First-principles data

formula & symmetry & case & method & remark & result \\
\hline
STeV & P-6m2, hexagonal & - & r2SCAN+rVV10 & - & density of states within about 0.2 eV of the Fermi level 0.341 states/eV per atom; spin polarisation near the Fermi level -8.71 %; largest spin moment on one atom 1.270 μB \\
Ta8Cu & I4/mmm & - & DFT (PBEsol) & - & density of states within about 0.2 eV of the Fermi level 0.924 states/eV per atom; shear modulus (Hill average) 66.41 GPa; Young's modulus (Hill average) 179.4 GPa; elastic constant C11 268.5 GPa; elastic constant C12 185.5 GPa; elastic constant C13 155.6 GPa \\
BCuTi & Cmcm, orthorhombic & - & DFT (PBEsol) & - & density of states within about 0.2 eV of the Fermi level 0.348 states/eV per atom \\
Ge2HgPdY & I-4m2, tetragonal & - & DFT (r2SCAN) & - & density of states within about 0.2 eV of the Fermi level 0.225 states/eV per atom \\
Cu2MoRh & P4/mmm, tetragonal & - & WC & - & density of states within about 0.2 eV of the Fermi level 1.204 states/eV per atom; mean Fermi velocity 2.916 10⁵ m/s \\
Al4Rh3Ru & Pmmm, orthorhombic & - & DFT (r2SCAN) & - & density of states within about 0.2 eV of the Fermi level 0.162 states/eV per atom \\
AlRu2Si & Fm-3m, cubic & +1% uniaxial strain along [110], other dimensions held & DFT (r2SCAN) & - & density of states within about 0.2 eV of the Fermi level 0.395 states/eV per atom; mean Fermi velocity 6.591 10⁵ m/s; energy relative to the unstrained cell 1.691 meV/atom; uniaxial stress, positive in tension 4.215 GPa \\
SnW3 & Pm-3n, cubic & - & DFT (PBEsol) & - & density of states within about 0.2 eV of the Fermi level 0.486 states/eV per atom \\
ordered Mo0.5W0.5C & P6_3/mmc, hexagonal & - & DFT (r2SCAN) & - & density of states within about 0.2 eV of the Fermi level 0.264 states/eV per atom \\
Al3Ru2 & I4/mmm, tetragonal & -1.5% biaxial strain in the (110) plane & hybrid DFT (HSE06) & - & density of states within about 0.2 eV of the Fermi level 0.179 states/eV per atom; energy relative to the unstrained cell 7.913 meV/atom; mean in-plane stress, positive in tension -6.542 GPa \\
NbNi2 & Immm, orthorhombic & +3.6% biaxial strain in the (001) plane, other dimensions held & LDA (VWN) & - & density of states within about 0.2 eV of the Fermi level 0.779 states/eV per atom; mean Fermi velocity 3.396 10⁵ m/s \\
Sr2PdGa3 & Pmm2 & - & DFT (PBEsol) & doubtful: it relaxed to a cell whose proportions differ from the given one's by over 8% & density of states within about 0.2 eV of the Fermi level 0.623 states/eV per atom; Drude plasma energy (mean over directions) 4.730 eV; resistivity times mean free path, ρλ (mean over directions) 14.05 10⁻¹⁶ Ω m² \\
GaIn2Zr & I4/mmm, tetragonal & at 1 GPa & DFT (PBEsol) & - & density of states within about 0.2 eV of the Fermi level 0.296 states/eV per atom; mean Fermi velocity 7.288 10⁵ m/s \\
In2S2ScTe2 & Cm, monoclinic & - & BEEF-vdW & - & density of states within about 0.2 eV of the Fermi level 0.363 states/eV per atom \\
Hf4PtRh & P4/mmm, tetragonal & - & PBEsol+SOC & - & density of states within about 0.2 eV of the Fermi level 0.700 states/eV per atom \\
Ge3C & R3m & -2.25% uniaxial strain along [11-20] & DFT (r2SCAN) & doubtful: the average over energy may be far from the value at the Fermi level itself, and can even change the other way & density of states within about 0.2 eV of the Fermi level 0.123 states/eV per atom \\
Hf3O & R-3c, rhombohedral & - & HISS & - & density of states within about 0.2 eV of the Fermi level 0.188 states/eV per atom \\
Cu6In2N & Fm-3m & on the lattice of Ni6In2N & HISS & - & density of states within about 0.2 eV of the Fermi level 0.333 states/eV per atom \\
GeLaRh & I4_1md, tetragonal & - & hybrid DFT (HSE06) & - & density of states within about 0.2 eV of the Fermi level 0.437 states/eV per atom \\
CHf4In2O & P-3m1, trigonal & - & hybrid DFT (HSE06) & - & density of states within about 0.2 eV of the Fermi level 0.397 states/eV per atom \\
AuCdNiSr & R3m, rhombohedral & +4.5% biaxial strain in the (11-20) plane & DFT (PBEsol) & - & density of states within about 0.2 eV of the Fermi level 0.478 states/eV per atom; mean Fermi velocity 5.206 10⁵ m/s; mean in-plane stress, positive in tension 2.902 GPa \\
MnNiPtSc & F-43m, cubic & on the lattice of ScMnRhPt & r2SCAN+SOC & - & density of states within about 0.2 eV of the Fermi level 0.641 states/eV per atom; largest spin moment on one atom 4.117 μB; largest orbital moment on one atom, in size 0.048 μB \\
Ge2LaPd2Zr & P-3m1, trigonal & on the lattice of LaZrNi2Ge2 & DFT (PBEsol) & - & density of states within about 0.2 eV of the Fermi level 0.483 states/eV per atom \\
Cu3Ni2Ru & P3m1, trigonal & - & optB88-vdW & - & density of states within about 0.2 eV of the Fermi level 1.198 states/eV per atom; spin polarisation near the Fermi level -42.34 %; largest spin moment on one atom 0.466 μB \\
NW3 & P6_322, hexagonal & - & HSEsol & - & density of states within about 0.2 eV of the Fermi level 0.392 states/eV per atom \\
MoS3 (molybdenum(VI) sulfide) & Imma, orthorhombic & - & DFT (r2SCAN) & - & density of states within about 0.2 eV of the Fermi level 0.665 states/eV per atom \\
NbSc4Te4 & C2/m, monoclinic & on the lattice of Sc4SbTe4 & OFR2 & - & density of states within about 0.2 eV of the Fermi level 0.487 states/eV per atom \\
AlCu2Ga2 & P-3m1, trigonal & - & GAM & - & density of states within about 0.2 eV of the Fermi level 0.352 states/eV per atom \\
ordered In0.5Ga0.5Sb & P2/m, monoclinic & - & mBEEF & - & density of states within about 0.2 eV of the Fermi level 0.509 states/eV per atom; mean Fermi velocity 8.622 10⁵ m/s \\
SnTe (tin monotelluride) & Cmcm, orthorhombic & - & r2SCAN+D3(BJ) & - & density of states within about 0.2 eV of the Fermi level 0.141 states/eV per atom \\
Au2HgScSi2 & P-6m2, hexagonal & +1.5% biaxial strain in the (0001) plane & WC & - & density of states within about 0.2 eV of the Fermi level 0.315 states/eV per atom \\
fcc Ca & Fm-3m & +3% uniaxial strain along [111], other dimensions held & DFT (r2SCAN) & - & density of states within about 0.2 eV of the Fermi level 1.163 states/eV per atom; mean Fermi velocity 4.646 10⁵ m/s; Drude plasma energy (mean over directions) 4.703 eV; Drude plasma energy (in the basal plane) 4.777 eV; Drude plasma energy (along c) 4.550 eV; resistivity times mean free path, ρλ (mean over directions) 12.90 10⁻¹⁶ Ω m² \\